Computed values

transition-state theory on rev-vdW-DF2//r2SCAN+rVV10 predicts that the reaction O-[C2H5]* + MoO2Cl2 → O-MoOCl2(O[C2H5])* at a full inhibitor layer of iodoethane (bound by EtI + H* → C2H5* + HI; 4.5 per nm²), less one molecule per cell, on amorphous Al₂O₃ surface bearing 7.2 OH groups per nm² (1.11 nm² supercell, gas pressure 10 Pa) (remark: not checked against measurements; one patch of a glass that a learned potential made; the slab has a lower form; with estimated vibrations) has a log10 of the net rate per site in s⁻¹, ignoring competing reactions (250 °C) of -16.2, a log10 of the net rate per site in s⁻¹, ignoring competing reactions (400 °C) of -12.8 and a log10 of the net rate per site in s⁻¹, ignoring competing reactions (550 °C) of -10.6.